Formula & Space group & Case & Functional & Result \\
\hline
molybdenum mononitride(10$\bar{1}$0) & No. 194 & 7.4 Å thick & r²SCAN & density of electronic states g(E) within roughly 0.2 eV on either side of the Fermi level 0.573 states/eV per atom \\
ordered Ge$_{0.2}$Si$_{0.8}$C & No. 156 & $\mathrm{Al_{Si}}$ (site 2 of 4), 1-in-16 replacement & GGA-PBE & calculated largest eigenvalue gap in the neighborhood of the Fermi level 1.446 eV; calculated energy of the lowest unoccupied state relative to the highest occupied state 0.000 eV \\